First-principles data

MoB$_2$O$_6$(100) [#1] / r²SCAN (remark: perhaps lowered by a distortion) / γ$_{surf}$ 0.47 J m-2
W3As4Se12 [P31m], (10-10) surface / r²SCAN+rVV10 / γ$_{surf}$ 1.06 J m-2
Mo$_{16}$Co$_{13}$Si$_{19}$(100) [#38], no spin / r²SCAN / γ$_{surf}$ 1.96 J m-2
MgFe2Ir4Al [P4mm], (103) surface / r²SCAN / γ$_{surf}$ 2.59 J m-2
MnOs2O6 [C2/m], (021) surface / r²SCAN / γ$_{surf}$ 1.26 J m-2
NbPO$_5$ (niobium oxide phosphate) [#84], (103) surface plane / r²SCAN / γ$_{surf}$ 0.70 J m-2
HfNiSi(112) [#62], no spin / r²SCAN / γ$_{surf}$ 2.31 J m-2
WIr [Pnma], (010) surface / r²SCAN / γ$_{surf}$ 2.73 J m-2
K$_2$MgPb(100) [#63] / r²SCAN / γ$_{surf}$ 0.24 J m-2
SrLaYHfO$_6$(100) [#4] / r²SCAN / γ$_{surf}$ 1.24 J m-2
Ca2Si [Fm-3m], (331) surface / r²SCAN / γ$_{surf}$ 0.71 J m-2
V$_2$Mn$_3$Ga(10$\bar{1}$1) [#164] / r²SCAN / γ$_{surf}$ 1.89 J m-2
Mn$_2$Fe$_2$Co(0001) [#160] / r²SCAN / γ$_{surf}$ 2.20 J m-2
Mn$_5$(HAsO$_4$)$_2$(AsO$_4$)$_2$·4H$_2$O(110) [#15] / r²SCAN+U / γ$_{surf}$ 0.57 J m-2
Mg$_3$InN$_3$(10$\bar{1}$7) [#160] / r²SCAN (remark: may be polar) / γ$_{surf}$ 1.61 J m-2
Mg$_2$(CH$_2$O$_2$N)(BO$_3$) [#40], (140) surface plane / r²SCAN / γ$_{surf}$ 0.66 J m-2